DFT results

- Q³ α-cristobalite SiO2(101) surface (4.9 SiOH nm⁻²), band of the bend of OH bonded to Mo (mixed with the bend of OH bonded to Si; one mode per cell) at the reacting site after the step O-MoCl4* + H2O → O-MoCl3(OH)* + HCl (earlier: MoCl5 binds at O-H and loses Cl as HCl), 1.6 nm² cell: rev-vdW-DF2 (remark: such values missed their lab check in r2SCAN+rVV10; the product may have lower forms) harmonic frequency 1160 cm-1
- freestanding ZrO2 membrane with (-111) faces and 5 cation layers, derived from the monoclinic P21/c polymorph, with 4 HF taken up on each face per 44 Å² cell: one-shot HSE06 on r²SCAN+rVV10 orbitals and geometries (remark: not checked against measurements; sensitive to the arrangement of H; the k-mesh can miss a band edge) ionization energy averaged over both surfaces 7.54 eV, electron affinity referenced to the mean vacuum level of the two surfaces 2.07 eV, theoretical E_gap (counting any surface states) 5.47 eV
- SiSrZn (P63/mmc, no. 194), r2SCAN structure: PBEsol + Boltzmann transport with a constant relaxation time (remark: the same calculation in r2SCAN missed its lab check on Hall coefficients for a constant mean free path; the mean Hall coefficient's sign depends on the scattering that is assumed; may not be converged; so anisotropic that a polycrystal's value can lie far from the mean) ordinary low-field Hall coefficient RH for B ∥ a at 295 K (negative for electrons) 10.9 ×10⁻¹⁰ m³/C, low-field ordinary RH (295 K, H ∥ c) 53.6 ×10⁻¹⁰ m³/C, directional mean of the ordinary Hall coefficient for ωcτ ≪ 1 at 295 K (RH < 0 for electrons) 25.1 ×10⁻¹⁰ m³/C
- reaction CH3OH* → CH3* + OH* on Ir(111) precovered with 1.9 (EtCp) per nm², 1.61 nm² cell: harmonic transition-state theory on RPBE//rev-vdW-DF2 log10 of the backward rate constant in site⁻¹ s⁻¹ at 300 °C and unit coverages -9.6, log10(sr) at 300 °C, with sr the reactive sticking coefficient without blocking by the layer -25.1
- pseudomorphic Co on bare TiN(100): r²SCAN+rVV10 (remark: this method missed its lab check on wetting; the reference is hcp Co, though this method puts fcc lower) wetting energy per atom for monolayer 1 (relative to unstrained bulk metal, negative if wetting is favorable) 1.36 eV, differential formation energy per atom of monolayer 2 (reference: unstrained bulk metal) -0.43 eV, differential formation energy per atom of monolayer 3 (reference: unstrained bulk metal) 0.11 eV, formation energy of the first monolayer per unit area, from the bulk metal and the bare substrate 2.44 J/m²
- polar orthorhombic (Pca21) ZrO2 with La on 6.25% of the cation sites and Ta on 6.25% of the cation sites, stress-free, one quasi-random Zr28La2Ta2O64 cell, uniform polarization reversal through the tetragonal structure: r2SCAN (remark: the same calculation in r2SCAN+rVV10 missed its lab check; probably an upper bound; real films switch at far lower fields) theoretical intrinsic coercivity from the steepest slope of the polarization-reversal path, forward 8.9 MV/cm, intrinsic Ec from the steepest slope of the path (backward) 6.6 MV/cm
- Si2H6/Si0.5Ge0.5(100) adsorption system, clean p(2×2) substrate with buckled dimers, coverage 0.82 per nm², intact: r²SCAN+rVV10 (remark: one random arrangement of the alloy; at best metastable, as a reacted form is lower in r2SCAN+rVV10) adsorption-induced vacuum level shift -0.47 eV
- reaction HfF3(OH)⁺(g) → HfF2(OH)⁺(g) + F(g): ωB97M-V//ωB97X-D3(BJ) (remark: not checked against measurements) E_diss at 0 K 2.36 eV
- short-circuited Ta(111)/wurtzite Al0.67Sc0.33N(0001)/Ta(111) capacitor, 8 cation planes thick, ordered alloy with zigzag chains of the rarer cation, bcc Ta strained to fit the film, single domain: r²SCAN+rVV10 (remark: this method missed its lab check; the electrode is strained by up to 5.3%; an electrode reconstructed; an interface reacted; includes any change in the interface's bonding) change in electron barrier height on polarisation reversal (pointing away from the electrode minus towards it) 0.47 eV, n-type SBH difference between polarization states (away from minus toward the electrode, scaled to large film thickness) 0.49 eV, effective screening length λ_eff 0.020 Å
- Ti–O bond cleavage in Ti(OH)3-OTi(OH)3 (a cluster model of TiO2) by HF together with H3O⁺ in aqueous solution, 3 further explicit waters, etchant at 1 mol/L, its parts already together, a path on which the metal first binds the new group: ωB97M-V/SMD//B3LYP-D4 (remark: this method missed its lab check; includes the metal's uptake of water; the metal may hold too few waters; forms with a further bridge, which can be much lower, were left out) Eel(product complex) − Eel(separated reactants) -129.7 kJ mol⁻¹
- gas-phase dissociative electron attachment e⁻ + Ni(OH)(Me-amd) → Ni(Me-amd)⁻ (rearranged) + OH, Me-amd: N,N'-dimethylacetamidinato: PBE0-D3(BJ)//ωB97X-D3(BJ) (remark: not checked against measurements; lacks the spin-orbit correction) 0 K thermochemical limit for the reaction 3.40 eV
- amorphous-phase Ta2O5, one He atom, at one cell's lowest site, centred 2.79 Å from the nearest atom of the undisturbed glass, closest contact He to O 2.80 Å, at rest: r²SCAN+rVV10 (remark: a learned potential made the glass) He Bader charge -0.01 e, maximum atomic displacement of the glass 0.02 Å, glass strain energy 0.00 eV
- monoclinic HfO2 (P21/c, no. 14), interstitial lithium, charge +1: HSE06 (remark: rough, as an atom is too loosely held to be harmonic) on-site force constant of Li along the softest direction 1.6 eV/Å², intermediate principal value of the onsite force-constant tensor Φii of the lithium atom 6.9 eV/Å², largest eigenvalue of the on-site force-constant matrix of Li 13.5 eV/Å²
- amorphous SiOₓ with x = 1.5 (modelled as Si44O66), reaction Si-Si + HF → Si-F + H-Si of one molecule with one Si-Si bond, at one 2.32 Å bond picked as typical, with the attacked Si bonded to 3 O and 1 Si, and the leaving Si to 2 O and 2 Si at angles of 97°, 109° and 130° to the bond: r²SCAN on r²SCAN+rVV10 geometries (remark: not checked against measurements; the glass is a bond-switching model) pre-reaction complex (PRC) formation energy from the free gas molecule and the empty glass host 0.04 eV
- elementary step Al(CH3)2* + ScI3* → Al(CH3)2I* + ScI2* on Al/Sc-terminated Al3Sc(111): optB88-vdW//rev-vdW-DF2 (remark: this method puts whole depositions too far uphill) reaction energy E_rxn, non-interacting separate adsorbates 0.98 eV
- gas-phase reaction HfCl2(NMe2)2 → HfCl2(NMe2) + NMe2: PBE0-D3(BJ) (remark: not checked against measurements) BDE at 298 K 382.5 kJ mol⁻¹, entropy of reaction, ΔS_rxn (T = 298 K, P = 1 bar) 182 J/(mol K)
- Ni-terminated δ-Ni2Si(100) with In substituted for one Si atom 0.6 Å below the surface, axes b < a < c, In relaxes off the site: rev-vdW-DF2 (remark: this method missed its lab check on pure metals; the clean slab may be magnetic; run without spin, though it may be magnetic) substitutional incorporation energy (In source: gaseous InH3 minus 3/2 H2, Si sink: crystalline Si) -1.18 eV
- wurtzite Al0.67Sc0.33N with Y on 12.5% of the cation sites, stress-free, one quasi-random Al26Sc16Y6N48 cell, lowest unconstrained path found for polarization reversal in 48 formula units: r²SCAN+rVV10 (remark: not checked against measurements) polarization switching barrier 52.0 meV per formula unit
- O vacancy occupied by a single H atom in amorphous In-Ga-Zn-O (In:Ga:Zn = 3:1:1), mean over sites: HSE06 (remark: a learned potential made the glass; not checked against measurements; the RPA puts such levels lower in energy; leaves out sites that trap nothing, so probably too deep for the whole film; some of its traps are shallow in r2SCAN, and may ionise in a larger cell) (1+/1-) transition level below the conduction band -1.03 eV, Ec − E(+1/-1), both charge states taken after any downhill hop -1.15 eV
- gas-phase dissociative ionization e⁻ + InMe(AsH3) → In(AsH3)⁺ + CH3 + 2 e⁻: r²SCAN-D4//ωB97X-D3(BJ) (remark: not checked against measurements) 0 K thermochemical limit for the reaction 7.42 eV
- Co(iPr-amd)2 adsorbed on Co(0001), iPr-amd: N,N'-diisopropylacetamidinate: r²SCAN+rVV10//rev-vdW-DF2 (remark: the same calculation in rev-vdW-DF2 missed its lab check on binding energies; may be bound too weakly, as this method favours another spin) adsorption free energy in the harmonic approximation at 200 °C and 10 Pa -1.44 eV, adsorption free energy in the harmonic approximation at 300 °C and 10 Pa -1.08 eV, adsorption free energy in the harmonic approximation at 400 °C and 10 Pa -0.72 eV
- bare amorphous InGaZnO4, C atom (bonded to F and 2 C, and to Zn of the surface) of intact adsorbed hexafluorobutadiene, coverage 0.86 per nm²: r²SCAN ΔSCF on r²SCAN+rVV10 geometries (remark: not checked against measurements; one small patch, and a learned potential made the glass; a bond of the surface opens) core-level C 1s binding-energy shift (relative to C bonded to 2 C and F in gaseous C4F6) -2.14 eV, initial-state part of the C 1s shift (relative to C bonded to 2 C and F in gaseous C4F6) -0.25 eV, final-state (screening) part of the C 1s shift (relative to C bonded to 2 C and F in gaseous C4F6) -1.89 eV
- removal of one iodine atom from an isolated InBrI molecule to leave InBr: ωB97M-V//ωB97X-D3(BJ) (remark: not checked against measurements) BDE at 0 K 0.83 eV
- (01-12) surface of α-AlF3 at its pentacoordinate site, reaction Al(HCOO)2* + F* + HCOOH(g) → Al(HCOO)3* + HF(g) at a top Al atom (originally bonded to 5 F), 1.92 nm² cell: RPBE//r²SCAN+rVV10 (remark: not checked against measurements; a state may be metastable) reaction energy of the ligand uptake step 0.94 eV
- Si(100)-(2×1) with two Cl per dimer, one on each dimer atom, reaction Cl* + B2H6 → H* + B2H5Cl, 1.18 nm² cell, gas at 10 Pa: transition-state theory on HSE06-D3(BJ)//r²SCAN+rVV10 (remark: r2SCAN+rVV10 missed its lab check on sticking probabilities) Arrhenius Ea of the reaction from the adsorbed state at 250 °C 1.80 eV, log k (base 10, k in s⁻¹) for the surface reaction from the adsorbed state at 250 °C -6.2, log kb (base 10, backward reaction, s⁻¹) at 250 °C -3.9, log10 of the reactive sticking probability at 250 °C -19.4
- rutile MgF2 (P42/mnm), S on F's site: DD-RSH-CAM shortest S–F separation, defect charge +1 1.69 Å, S off-site displacement, q = +1 0.29 Å, shortest S–Mg separation, defect charge 0 2.29 Å, S off-site displacement, q = 0 0.11 Å, shortest S–Mg separation, defect charge -1 2.27 Å, S off-site displacement, q = -1 0.59 Å
- wurtzite AlN containing 16.7 at.% indium relative to total cations, (0001) film at -2% biaxial strain, one quasi-random Al40In8N48 cell: r²SCAN+rVV10 (remark: not checked against measurements) clamped static relative permittivity perpendicular to the c axis 8.08, static dielectric tensor component ε33 at fixed strain 9.42
- bare RuAl (110) substrate, Cl atom (bonded to Al and 2 Ru of the surface; one of 2 alike) of reacted NbCl5 (split into Cl3Nb (on Al and Ru) and 2 × Cl (on Al and Ru)), coverage 1.00 per nm²: RPBE ΔSCF on r²SCAN+rVV10 geometries (remark: not checked against measurements; other products may be lower) Cl 2p3/2 binding energy shift relative to the average over inequivalent Cl atoms bonded to Nb in gas-phase NbCl5, with the adsorbate-free surface's work function added -2.28 eV
- gas-phase dissociative electron attachment e⁻ + InCl(OMe) → InCl + OCH3⁻: ωB97M-V//ωB97X-D3(BJ) (remark: not checked against measurements) 0 K thermochemical limit for the reaction -0.49 eV
- [Zr(NCS)(OH)3(H2O)2]⁰(aq), distorted octahedral, singlet, ligand bound by 1 N; ligand, in any protonation state: thiocyanate: ωB97M-V/SMD//B3LYP-D4 with no outer waters HOMO energy level (E_HOMO) -8.899 eV, lowest virtual orbital energy εL (possibly a diffuse state) 0.521 eV, continuum-model energy of solvation -173.0 kJ mol⁻¹, dipole moment μ 14.63 D
- Si2W (I4/mmm, no. 139), Si randomly substituted for W, 5.8 per 100 lattice sites, or 17% of the W sites: PBEsol minimum interatomic distance r_min for W-W pairs 3.10 Å, closest W···Si contact 2.51 Å, minimum interatomic distance r_min for Si-Si pairs 2.35 Å
- one Cr atom on free-standing monolayer 1H-MoS2 with two neighbouring S vacancies in the upper face, where it lands from above: r²SCAN+rVV10 Bader charge on the Cr atom 0.73 e, Cr magnetic moment (Hirshfeld) 4.04 Bohr magnetons, spin moment of the whole cell (N↑ − N↓) 4 Bohr magnetons, shortest Cr-S distance 2.56 Å, shortest Cr-Mo distance 2.61 Å